DFT results

Mg3Ga2O6 (#160) (ε_biax = -2.4% in the (0001) plane, all other strains zero) was studied in r2SCAN, where its lowest Γ-point phonon frequency excluding acoustic modes (imaginary reported as negative) equals 61.74 cm-1, its average electronic part of the relative permittivity equals 3.254, its direction-averaged n(0) equals 1.804 and its optical birefringence (extraordinary minus ordinary) equals -0.044.

Within PBEsol, V4AlMo3 (#69) is found to have a N(E) within ~0.2 eV of E_F of 0.757 states/eV per atom, a G_Hill of 82.02 GPa, an E_VRH of 218.7 GPa, a VRH Poisson's ratio of 0.333, a polycrystalline longitudinal sound velocity of 6.543 km s⁻¹ and a transverse elastic wave velocity in the polycrystal of 3.271 km s⁻¹.

PdPt2Sb2 (#166) (-2% [1-100] uniaxial strain) was studied in r2SCAN-L, where its N(E) within ~0.2 eV of E_F equals 0.380 states/eV per atom.

Hf3TiIn (Imm2) (+1% uniaxial strain along [100]) was studied in LDA, where its volume per atom equals 19.8 Å³ per atom.

Within PBEsol, Pb5Ge4Si3 (#156) is found to have a N(E) within ~0.4 eV of E_F of 0.322 states/eV per atom.

SOBr2 (#11) was studied in rVV10, where its lowest Γ-point phonon frequency excluding acoustic modes (imaginary reported as negative) equals 34.17 cm-1.

BaPtSb2 (P2/m) was studied in MACE-MPA-0 (machine-learned potential), where its E_form equals -0.78 eV atom⁻¹.

BiSbS3 (Pmn21) was studied in r2SCAN+D4, where its volume per atom equals 25.2 Å³ per atom.

Within MACE-MPA-0 (machine-learned potential), Nb4Ir4Ga2BiSb (#82) is found to have a G_Hill of 61.66 GPa, an E_VRH of 163.8 GPa, an elastic modulus C11 of 227.8 GPa, an elastic modulus C12 of 126.0 GPa, an elastic modulus C13 of 123.1 GPa and an elastic modulus C33 of 234.2 GPa.

Within HSE06, MgCdZnTe3 (#8) is found to have an electron effective mass m* of 0.14 m0.

Within PBEsol, Ti3W3Al2C4 (#156) is found to have a lowest Γ-point phonon frequency excluding acoustic modes (imaginary reported as negative) of 58.23 cm-1, a phonon contribution to the basal-plane electrical resistivity at 300 K of 47.12 μΩ cm, a phonon-limited electrical resistivity ρ_c at 300 K of 544.4 μΩ cm, a λ of 0.450 and an electron mean free path λ (300 K) of 3.176 nm.

Measurements on Si0.5Ge0.5 (alloy, amorphous) find an optical gap of 1.45 eV (film, hydrogenated a-Si,Ge:H, about 50 at.% Ge, glow discharge, Tauc plot). Within TASK, zinc-blende SiGe (+1.5% isotropic strain within the (111) plane) is found to have a computed bandgap energy of 1.03 eV.

Zn5HgO6 (#12) was studied in PBEsol, where its E_form equals -1.11 eV atom⁻¹.

Within PET-OMat-S (machine-learned potential), Sc4AsSe3 (Cmmm) (+1% biaxial strain in the (001) plane) is found to have a lowest Γ-point phonon frequency excluding acoustic modes (imaginary reported as negative) of 73.97 cm-1.

Within HSE06, HgInAlTe4 (I-4) (remark: without LO-TO splitting) is found to have a highest phonon wavenumber at q = 0 (without LO–TO splitting) of 317 cm-1.

Hf2SSeTe2 (#44) was studied in HSE06, where its volume per atom equals 28.9 Å³ per atom.

SrCoS2O8 (C2/m) was studied in r2SCAN+rVV10, where its magnetic moment per atom equals 0.25 μB/atom.

Within HSE06, CuAl7 (#2) is found to have a N(E) within ~0.2 eV of E_F of 0.341 states/eV per atom.

CaPdGa2Si (#44) was studied in PET-OMat-S (machine-learned potential) (remark: without LO-TO splitting), where its highest phonon wavenumber at q = 0 (without LO–TO splitting) equals 333 cm-1.

Within r2SCAN, SrPdCu4 (P-6m2) is found to have a calculated density of 7.660 g/cc, an average nearest-neighbor distance of 2.614 Å, a cell parameter a of 5.226 Å, a c of 4.108 Å and a mean first-shell distance at the Cu site of 2.569 Å.

Ir6Cu3Mg2Zn (#35) was studied in PET-OMAD-S (machine-learned potential), where its transverse elastic wave velocity in the polycrystal equals 2.684 km s⁻¹ and its Debye temperature from elastic constants equals 369.2 K.

Within PBEsol, Cu2GeS4 (I-42m) is found to have an E_form of -0.25 eV atom⁻¹.

Within PBEsol+D4, In2Al2PAs3 (P-4m2) (+2% biaxial strain in the (110) plane) (remark: without LO-TO splitting) is found to have a highest phonon wavenumber at q = 0 (without LO–TO splitting) of 369 cm-1.

MgHgS2 (#115) (-3% [100] uniaxial strain, lateral dimensions fixed) was studied in WC, where its energy difference ΔE with respect to the unstrained lattice equals 6.452 meV/atom and its σ_uniaxial (tensile > 0) equals -2.713 GPa.

Within PBEsol, AgBGeO4 (#82) is found to have a static relative permittivity of 7.9.

As measured, BaMoO4 (scheelite, I41/a) has an optical gap of 4.3 eV (powder, solid-state synthesis at 900 C, crystallite size 154 nm, UV-Vis absorption). Within r2SCAN+rVV10, BaMoO4 (P21/m) is found to have a computed bandgap energy of 4.66 eV.

Within r2SCAN, InSb-IV (#63) (+2.4% [100] uniaxial strain) is found to have a N(E) within ~0.4 eV of E_F of 0.394 states/eV per atom, an energy difference ΔE with respect to the unstrained lattice of 4.690 meV/atom and a σ_uniaxial (tensile > 0) of 2.038 GPa.

Within HSE06, MgMoO4 (#14) is found to have a cell parameter a of 6.034 Å, a b-axis length of 10.28 Å, a c of 11.89 Å, a calculated density of 1.924 g/cc, an average nearest-neighbor distance of 1.779 Å and a β angle of the conventional unit cell of 120.4 degrees.

TaCu (#62) (in the TaIr lattice) was studied in r2SCAN, where its average nearest-neighbor distance equals 2.685 Å and its avg. NN distance at the Cu site (12 neighbors) equals 2.840 Å.

Within r2SCAN, CaVPt2Sn (#119) is found to have a volume per atom of 20.0 Å³ per atom.

Within MACE-MPA-0 (machine-learned potential), Sc2In2N (#166) is found to have an elastic modulus C44 of 8.79 GPa and a VRH Poisson's ratio of 0.348.

Ca2ZnIn3 (#8) was studied in PBEsol, where its bulk resistivity at room temperature equals 32.4 μΩ cm.